Computed values

spin-polarised G0W0 from HSE06 (with r²SCAN+U's spin-orbit coupling added) predicts that Cu<sub>2</sub>LaO<sub>4</sub> [C2/c, monoclinic] has a conduction-band-edge exchange splitting ΔE<sub>ex</sub> (G₀W₀/HSE06 + SOC) of 0.05 eV, a G0W0(HSE06) quasiparticle gap including SOC of 2.16 eV and an offset of the lowest unoccupied d level above the conduction band edge from HSE06-based G₀W₀ including spin-orbit coupling of 0.00 eV.

HSE06+D3 gives Ge<sub>5</sub>SSe<sub>4</sub> [Pnma, orthorhombic] a computed E<sub>g</sub>^dir of 1.47 eV and a crystal density of 5.14 g/cc.